## Na<sub>12</sub>Ce<sub>7</sub>O<sub>19</sub>(O<sub>2</sub>) (P1)
r2SCAN results
density: 4.58 g/cm³
energy above competing phases: 47 meV/atom
cohesive energy: 5.15 eV/atom

## intermetallic W<sub>2</sub>MoGa (P4/nmm)
r2SCAN results
density: 14.26 g/cm³
cohesive energy: 6.12 eV/atom
states at Fermi level: 0.62 per eV per atom

## CsSc9Ir8Pt4Al5Te2 (Pmmm)
r2SCAN results
density: 9.85 g/cm³
energy above competing phases: 46 meV/atom
cohesive energy: 5.96 eV/atom
states at Fermi level: 0.19 per eV per atom

## GaSnTaO<sub>6</sub> (gallium tin tantalum oxide) (P4<sub>2</sub>nm)
LDA results
density: 7.81 g/cm³

## NaLiSr<sub>4</sub>BiAsTe<sub>2</sub> (Pmmn)
r2SCAN+rVV10 results
density: 4.82 g/cm³
energy above competing phases: 55 meV/atom
cohesive energy: 3.52 eV/atom

## CsAgPaSbSe<sub>2</sub> (Cmcm)
r2SCAN results
density: 6.30 g/cm³
energy above competing phases: 47 meV/atom
cohesive energy: 3.97 eV/atom

## RbHf<sub>7</sub>N<sub>8</sub> (rubidium hafnium nitride) (P-6m2)
r2SCAN results
density: 11.91 g/cm³
energy above competing phases: 36 meV/atom
cohesive energy: 6.98 eV/atom
states at Fermi level: 0.20 per eV per atom

## Rh<sub>2</sub>BiSb (rhodium bismuth antimonide) (Amm2)
r2SCAN+rVV10 results
density: 11.75 g/cm³
energy above competing phases: 186 meV/atom
cohesive energy: 4.43 eV/atom
states at Fermi level: 0.57 per eV per atom

## Ca15Hf2Ti13Tc2O48 (P1)
r2SCAN results
density: 4.63 g/cm³
energy above competing phases: 43 meV/atom
cohesive energy: 6.49 eV/atom

## Sr<sub>2</sub>P<sub>7</sub>I (P2<sub>1</sub>3)
r2SCAN results
density: 3.41 g/cm³
energy above competing phases: -26 meV/atom
cohesive energy: 3.66 eV/atom

## Rb3NbTeS3 (F-43m)
r2SCAN+rVV10 results
density: 3.45 g/cm³
energy above competing phases: 75 meV/atom
cohesive energy: 3.91 eV/atom

## BiAs (bismuth arsenide) (Pnma)
r2SCAN+rVV10 results
density: 8.30 g/cm³
energy above competing phases: 43 meV/atom
cohesive energy: 2.81 eV/atom
states at Fermi level: 0.03 per eV per atom

## Y2Ni2Sn (Immm)
r2SCAN results
density: 6.93 g/cm³
energy above competing phases: 19 meV/atom
cohesive energy: 4.75 eV/atom
states at Fermi level: 0.67 per eV per atom

## TlSc8Se3S9 (Pm)
r2SCAN results
density: 3.75 g/cm³
energy above competing phases: 18 meV/atom
cohesive energy: 5.29 eV/atom
states at Fermi level: 0.19 per eV per atom

## C15 TiFe<sub>2</sub>
r2SCAN results
density: 6.67 g/cm³
energy above competing phases: -70 meV/atom
cohesive energy: 4.89 eV/atom
states at Fermi level: 0.70 per eV per atom

## SrY<sub>3</sub>O<sub>5</sub> (strontium yttrium oxide) (Cmcm)
r2SCAN+rVV10 results
density: 5.48 g/cm³
energy above competing phases: 97 meV/atom
cohesive energy: 6.76 eV/atom
states at Fermi level: 0.20 per eV per atom

## Ra<sub>2</sub>Sc<sub>5</sub>In<sub>3</sub>O<sub>2</sub> (radium scandium indium oxide) (I4/mmm)
r2SCAN results
density: 5.90 g/cm³
energy above competing phases: 45 meV/atom
cohesive energy: 4.34 eV/atom
states at Fermi level: 0.13 per eV per atom

## SrMo<sub>2</sub>O<sub>4</sub>(AsO<sub>4</sub>)<sub>2</sub> (P2<sub>1</sub>/c)
r2SCAN results
density: 4.33 g/cm³
energy above competing phases: 23 meV/atom
cohesive energy: 5.09 eV/atom

## TaVC<sub>2</sub> (tantalum vanadium carbide) (R-3m)
PBEsol results
density: 10.74 g/cm³
energy above competing phases: 67 meV/atom
states at Fermi level: 0.39 per eV per atom

## intermetallic CsLiSn<sub>2</sub> (Fd-3m)
r2SCAN+rVV10 results
density: 4.22 g/cm³
energy above competing phases: 37 meV/atom
cohesive energy: 2.70 eV/atom

## HfTi<sub>2</sub>C<sub>3</sub> (hafnium titanium carbide) (P-3m1)
r2SCAN results
density: 7.85 g/cm³
energy above competing phases: 43 meV/atom
cohesive energy: 7.40 eV/atom
states at Fermi level: 0.13 per eV per atom

## BiCdSbO<sub>6</sub> (P312)
r2SCAN results
density: 7.38 g/cm³
energy above competing phases: 69 meV/atom
cohesive energy: 3.79 eV/atom

## RbCu<sub>2</sub>VSeS<sub>3</sub> (Ama2)
r2SCAN results
density: 3.83 g/cm³
energy above competing phases: 5 meV/atom
cohesive energy: 4.01 eV/atom

## Ca<sub>6</sub>PtI<sub>10</sub> (calcium platinum iodide) (P-1)
r2SCAN+rVV10 results
density: 4.34 g/cm³
energy above competing phases: 108 meV/atom
cohesive energy: 3.61 eV/atom